## amorphous Si3N4 with 4.3 NH2 and 4.3 NH per nm², carrying the product of Ru(dmbd)(CO)3 → Ru(dmbd)(CO)2* + CO, reaction Ru(dmbd)(CO)2* + H2 → Ru(dmbd)(CO)(H2)* + CO (with the co-reactant's H-H bond parted), 1.16 nm² cell
r2SCAN+rVV10 results
remark: one patch of a glass that a learned potential made; the slab has a lower form
Ru-H distance at the transition state (a bond that the reaction forms): 2.36 Å
Ru-C distance at the transition state (a bond that the reaction breaks): 2.73 Å
lower bound on the transition state's imaginary frequency: 254 cm-1

## a-HfO2 (OH coverage 6.7 nm⁻²) after Ru(dmbd)(CO)3(g) → Ru(dmbd)(CO)2(ads) + CO(g), reaction Ru(dmbd)(CO)2* + H2 → Ru(dmbd)(CO)(H2)* + CO, 1.19 nm² supercell
r2SCAN+rVV10 results
remark: one patch of a glass that a learned potential made; the precursor's own reaction is doubtful; the saddle covers only part of the step
Ru-H distance at the transition state (a bond that the reaction forms): 2.68 Å
Ru-C distance at the transition state (a bond that the reaction breaks): 4.15 Å
lower bound on the transition state's imaginary frequency: 102 cm-1